Calculated properties

DFT-PBEsol gives the band of the torsion of OH bonded to Hf (one mode per cell) at the reacting site before the step Hf-O-H* + InMe3 → Hf-O-InMe2* + CH4 (earlier: HfCl4 binds at O-H and loses Cl as HCl, then H2O replaces the grafted group's Cl with OH, releasing HCl (three times)) on Q³ α-cristobalite SiO2(101) surface (4.9 SiOH nm⁻²) (1.6 nm² supercell) (remark: not checked against measurements; less sure, as it couples to atoms that were held) an infrared intensity (per cell, field normal to the surface) of 12 km/mol.